Simulation summary

formula	space group	system	theory	remark	specific surface energy [J/m²]
HgGeSb2	I-42d	(110) surface, 4.5 Å film	r2SCAN+SOC	doubtful: it includes the strain energy of another functional's geometry	0.35
InSbSnS	R3m	(11-20) facet, film thickness 7.1 Å	PBEsol	-	0.31
SrLaAg2Ge2	P-3m1	(11-20) facet, film thickness 6.8 Å	PBEsol	-	1.15
YAlCO	R-3m	(11-20) facet, film thickness 6.9 Å	r2SCAN	-	1.82
V2Sn	I4/mmm	(110) facet, film thickness 9.1 Å	LDA	doubtful: it includes the strain energy of another functional's geometry	1.80
half-Heusler TiNiSb	-	(110) facet, film thickness 12.5 Å	PBEsol	-	1.25
HgF2	Fm-3m	(110) surface, 21.5 Å film	HSE06	-	0.40
LaGaAl3	I4mm	(100) facet, film thickness 4.3 Å	PBEsol	-	1.14